Within hybrid DFT (HSE06), triclinic C$_{24}$H$_{30}$Cl$_4$N$_4$O$_2$ (P-1) is found to have a computed bandgap of 3.60 eV.
KRhBeH6 (P312) was studied in hybrid DFT (HSE06), where its computed bandgap equals 2.71 eV.
Within hybrid DFT (HSE06), SrCeCu2Si2 (P-3m1) is found to have a computed bandgap of 0.11 eV.
monoclinic Ba$_3$Al$_2$Se$_6$ (C2/c) was studied in hybrid DFT (HSE06), where its computed bandgap equals 3.49 eV.